Crystal & Symmetry & System & Theory & Remark & Bader charge on Co for defect charge state q = 0 [e] \\
\hline
cubic ordered Ga$_{0.25}$Al$_{0.75}$P & #215 & Co substituting for Ga, an ordered alloy & r²SCAN & this charge state isn't settled & 0.55 \\